First-principles data

Compound & Space group & Case & Theory & Remark & Theoretical electronic gap between occupied and empty levels [eV] \\
\hline
Al5AsSb4 & R3m, #160 & tin at the antimony position (Sn_{Sb}) (site 4 of 4), substitution level 1/16 & PBEsol & doubtful: the moment doesn't fit the electron count, so bands are partly filled on this k-mesh & 0.000 \\